Simulation summary

Formula & Space group & System & Method & Remark & Result \\
\hline
an intermediate of the gas-phase ligand exchange IrCl3 + SiH(CH3)3 → IrHCl2 + SiCl(CH3)3 & - & triplet, whose only reacting bonds are the old Ir-Cl and the new Ir-H & r2SCAN-D4//ωB97X-D3(BJ) & not checked against measurements; strong spin-orbit coupling is left out & enthalpy relative to the separated reactants at 298 K -145.7 kJ/mol \\
the reaction OH* → H* + O* on Al-terminated NiAl(100) & - & - & r2SCAN+rVV10//rev-vdW-DF2 & the same calculation in rev-vdW-DF2 missed its lab check & transition-state energy relative to the adsorbed reactant 0.86 eV \\
niobium disilicide & #180 & diffusion of interstitial nickel & r2SCAN & - & μ(Ni) at the transition state 0 μB; relaxation volume ΔV$_{rel}$ at the transition state 14.2 Å^3; shortest Ni–Si separation in the transition-state geometry 2.06 Å; shortest Ni–Nb separation in the transition-state geometry 2.48 Å \\
Mo(110) covered by a half-monolayer O adlayer in threefold hollows, (2×1) periodicity & - & one impact of a neutral 50 eV Ar atom, impinging normally, impact parameters 0.72 Å (O, 1.1 Å above the top) and 0.97 Å (Mo, 0.1 Å below the top), slab 0 K, at the peak-force instant for the projectile & r2SCAN molecular dynamics & one trajectory, not a mean & force felt by the impacting particle 66.0 eV/Å; r$_{NN}$(projectile–Mo) 1.52 Å; instantaneous penetration depth of the projectile from the topmost host atom (negative above it) -1.14 Å; E$_{kin}$ of the projectile 4.97 eV \\
N$_{2}$ on the Si(100)-(2×1):F surface, one F on every dimer atom & - & not dissociated, surface concentration 0.85E14 cm-2 & r2SCAN+rVV10 & not checked against measurements & adsorption energy (negative if bound) -0.18 eV \\
amorphous InGaZnO_x (In/Ga/Zn molar ratio 3/2/1) & - & O atom (bonded to 2 In and 1 Ga; 3.30 Å from the defect) at an O vacancy (charge 0; the missing O was bonded to 2 In and 1 Ga; nearest metals In at 1.7 Å, In at 1.9 Å, Ga at 2.6 Å, Ga at 3.1 Å and Ga at 3.4 Å) & r2SCAN & such values missed their lab check; a learned potential made the glass & ¹⁷O quadrupole coupling C_Q (eQV_zz/h) 4.47 MHz; asymmetry η$_{Q}$ of the quadrupole coupling tensor 0.32 \\
reaction Cu(hfac)(cod)* → Cu(cyclo[CCH2CH2CHCHCH2CH2CH])(hfac)* + H* on Al-terminated θ-CuAl2(001) precovered with 21.9 Cu per nm² & - & 1.83 nm² cell, cod: 1,5-cyclooctadiene, hfac: hexafluoroacetylacetonate & rev-vdW-DF2 & this method missed its lab check on clean surfaces' barriers; the surface itself rearranges; the layer rearranges into a lower form than its reference; an adsorbed state may be short-lived; it may split as it lands; counts from the reactant's rearranged layer; the layer is metastable & transition-state energy relative to the adsorbed reactant 0.90 eV \\
β-phase Si$_{3}$N$_{4}$ (0001) surface with areal densities of 6.0 NH$_{2}$/nm² and 6.0 NH/nm² & - & band of the antisymmetric N-H stretch of weakly hydrogen-bonded NH2 bonded to Hf and Si (the higher in wavenumber of 2 such; one mode per cell) at the reacting site after the step N-HfCl2(NH2)* + NH3 → N-HfCl(NH2)2* + HCl (earlier: HfCl4 binds at N-H and loses Cl as HCl, then NH3 replaces the grafted group's Cl with NH2, releasing HCl), 1.5 nm² supercell & rev-vdW-DF2 & not checked against measurements; the product may have lower forms & infrared band strength per cell for out-of-plane polarisation 6.7 km/mol \\
Rh(hfac)(CO)2 adsorbed on Rh(111) precovered with 0.6 hfac per nm² & - & 1.57 nm² cell, hfac: hexafluoroacetylacetonate & rev-vdW-DF2 & - & d$_{max}$(C-C) within the adsorbate 1.55 Å; longest C-F bond length in the adsorbate 1.36 Å \\
amorphous-phase In$_{2}$O$_{3}$ & - & O atom (neighbours In at 2.11 Å (which has 6 O), In at 2.14 Å (5 O), In at 2.15 Å (6 O), In at 2.25 Å (6 O)), quenched structure 6, no defects & r2SCAN ΔSCF & not checked against measurements; a learned potential made the glass & O 1s BE shift vs. mean O BE of the defect-free film 0.43 eV \\
bare Cu(111) & - & band of the C-O stretch of CO bonded to three Cu (one mode per cell) at the reacting site after the step Mo(CO)6 → Mo(CO)5* + CO*, 0.9 nm² cell & PBEsol & such values missed their lab check in r2SCAN+rVV10; the product may have lower forms & ν̃_harm 1849 cm-1 \\
uncovered (111) face of iridium & - & band of the antisymmetric Ru-O stretch of O bonded to Ir and Ru (one mode per cell) at the reacting site after the step RuO4 → RuO3* + O*, 1.0 nm² supercell & r2SCAN+rVV10 & such values missed their lab check in r2SCAN+rVV10; the product may have lower forms & ν̃_harm 667 cm-1 \\
amorphous In-Ga-Zn oxide (In:Ga:Zn = 2:3:1) & - & O atom (bonded to 1 In and 2 Ga at 1.84 to 2.20 Å), defect-free, quenched sample 7 & HSE06 on r2SCAN geometries & such values missed their lab check; a learned potential made the glass & ¹⁷O quadrupole coupling C_Q (eQV_zz/h) 4.75 MHz \\
N at a regular As–As bond near the interface of Al$_{2}$O$_{3}$ on In$_{0.5}$Ga$_{0.5}$As(001) with an As-terminated surface & - & interface 1 (Al$_{2}$O$_{3}$ on the upper As-terminated In$_{0.5}$Ga$_{0.5}$As(001) face), 1.2 Å into the In$_{0.5}$Ga$_{0.5}$As & r2SCAN & one site in one model; includes a wider rearrangement of the stack; not checked against measurements & binding energy of N relative to a free N atom (positive if bound), charge state +1 before and after binding 3.90 eV; binding energy of N relative to a free N atom (positive if bound), charge state 0 before and after binding 3.54 eV \\
bare monoclinic HfO2(-111) & - & band of the antisymmetric C-H stretch of CH3 bonded to N (the 3rd highest in wavenumber of 3 such; 2 modes per cell) at the reacting site after the step SiMe2(NMe2)2 → SiMe2(NMe2)* + NMe2*, 1.3 nm² cell & rev-vdW-DF2 & the product may have lower forms & avg. bond length (stretching bonds) 1.114 Å \\
amorphous In-Ga-O with In:Ga = 2:1 & - & In atom (bonded to 6 O; 2.38 Å from the defect) at an O vacancy (charge +2; the missing O was bonded to 2 In and 2 Ga; nearest metals Ga at 2.3 Å, Ga at 2.3 Å, In at 2.4 Å, In at 2.4 Å and In at 3.6 Å) & LAK on r2SCAN geometries & such values missed their lab check, which had only other elements; a learned potential made the glass & ¹¹⁵In quadrupolar coupling constant C_Q 186 MHz \\
reaction SiF* → F* + Si* on Si-terminated tetragonal WSi2(112) precovered with 16.9 Si per nm² & - & 1.24 nm² surface supercell & harmonic transition-state theory on rev-vdW-DF2 & this method missed its lab check on clean surfaces' barriers; the surface itself rearranges; the layer rearranges into a lower form than its reference; the layer has a lower arrangement that the search missed; counts from the reactant's rearranged layer & 200 °C forward rate constant, log10(k/s⁻¹) -2.5; 300 °C forward rate constant, log10(k/s⁻¹) 0.2; 400 °C forward rate constant, log10(k/s⁻¹) 2.1 \\
bare TiSi$_{2}$ (001) substrate (C54 phase) & - & surface Si atom (bonded to Si and 4 Ti, and to Ta of the adsorbate; 0.1 Å below the adsorbate-free surface's top heavy atom; one of 2 alike) beside reacted TaF5 (split into F4Ta (on Si and Ti) and F (on Ti)), coverage = 0.64/nm2 & r2SCAN+rVV10 & the thin slab distorts; the surface is metastable, as it has a lower form; other products may be lower & interatomic distance between bonded Si atoms 2.46 Å; distance from Si to its nearest bonded Ti neighbour 2.49 Å; maximum Si–Ti bond length 2.78 Å; Si–Ta(ads) bond length 2.57 Å \\
N on Si's site with added H near the interface of nitrided SiO2 on Si(001) & - & depth in Si = 2.6 Å, relative to interface 1 & HSE06 & one site in one model; includes a wider rearrangement of the stack; its rebonding leaves an atom further out short of a bond; the passivant doesn't stay bonded at the defect; not checked against measurements & binding energy of H relative to a free H atom (positive if bound), charge state +1 before and after binding 4.03 eV; hydrogen binding energy referenced to the free atom for a Fermi level at the silicon valence band edge (positive when bound) 4.03 eV \\
surface step NH$_{2}$* + O* → NH* + OH* on the Sc/Si-terminated (010) surface of ScSi, indexed with axes c < a < b & - & - & rev-vdW-DF2 & not checked against measurements & reaction energy with each species adsorbed separately 0.69 eV \\
disilicon dinitride oxide & #36 & manganese replacing silicon, q = -2, S = 5/2, approximately C1 symmetry & r2SCAN on HSE06 geometries & - & total net spin on manganese atoms 4.46 electrons; total net spin on nitrogen atoms 0.30 electrons; total net spin on oxygen atoms 0.13 electrons; total net spin on silicon atoms 0.11 electrons \\
vitreous Y$_{2}$Si$_{2}$O$_{7}$ & - & one triplet O2 molecule & r2SCAN on r2SCAN+rVV10 geometries & not checked against measurements; a learned potential made the glass; the search can miss sites where the gas takes an electron or reacts; in some cells a lower path may be missing, or what the saddle joins is unconfirmed, or the barrier is only a lower bound for its path, or the gas is partly an ion, which semilocal DFT favours, or some of the gas's spin passes to the glass, or one of the path's saddles is unconfirmed, so the barrier may be too low, or the top is approximate, as no saddle converged & energy barrier for permeation from the gas phase to the highest saddle point on the most favourable path through the glass, median across 5 simulation cells 3.01 eV; median E$_{a}$ for diffusion (highest transition state on the easiest route through the glass vs. the most stable site, n = 5 cells) 2.49 eV \\
trinickel aluminide & #221 & Cu3Au-type (L1_2), tensile loading in the [100] direction, zero transverse and shear stresses & PBEsol & past the first instability in PBEsol & transverse strain along [010] at 12.5% tensile strain -3.6 %; transverse strain along [010] at 15% tensile strain -4.0 %; transverse strain along [010] at 17.5% tensile strain -4.4 %; transverse strain along [010] at 20% tensile strain -4.7 %; transverse strain along [010] at 22.5% tensile strain -5.1 %; transverse strain along [010] at 25% tensile strain -5.3 % \\
solution-phase equilibrium [Ba(NO$_{3}$)(H$_{2}$O)$_{8}$]⁺ ⇄ [Ba(NO$_{3}$)(OH)(H$_{2}$O)$_{7}$] + H⁺ (solvent: water) & - & ligand, in any protonation state: nitrate & ωB97M-V/SMD//B3LYP-D4 with 12 explicit outer waters & this method missed its lab check; the method's mean absolute error on like measurements is 1.6 log units & −log₁₀ K$_{a}$ (T = 25 °C) 17.9; standard Gibbs energy of reaction (Δ$_{r}$G°) at 25 °C 102.1 kJ/mol \\